Formula, Symmetry, Case, Functional, Remark, Defect formation energy [eV]
Mn₂MgP₂O₈F₂, P1, "neutral point defect Mg_Mn (site 1 of 2), supercell size: 30 atoms, reference: pure elements", LDA, doubtful: it includes the strain energy of another functional's geometry, -3.15
Si7C4Ge3, P1, "neutral Li interstitial, 28-atom cell, from the pure elements", PET-OMAD-S (machine-learned potential), -, 0.72
AuRu₂La₅, Fmmm, "neutral point defect V_Au, supercell size: 32 atoms, reference: pure elements", PBEsol, -, 2.27
Cs₃As₂Cl₉, P3̄m1, "neutral point defect V_Cs (site 1 of 2), supercell size: 28 atoms, reference: pure elements", PET-OMat-S (machine-learned potential), -, 4.34
Ga₃In₄P₂As₅, R3m, "neutral point defect V_As (site 4 of 5), supercell size: 42 atoms, reference: pure elements", SCAN+rVV10, doubtful: it includes the strain energy of another functional's geometry, 2.33
IrZr₂, I4/mcm, "neutral point defect Irᵢ, 24-atom supercell, Zr-rich conditions", r²SCAN, -, 2.26
LiNi2P2, I4/mmm, "neutral P vacancy, 25-atom cell, from the pure elements", LDA, doubtful: it includes the strain energy of another functional's geometry, 2.93
V₄C₂Si, Cmcm, "neutral point defect Vac_Si, supercell size: 42 atoms, reference: pure elements", r²SCAN+D3(BJ), doubtful: it includes the strain energy of another functional's geometry, 2.35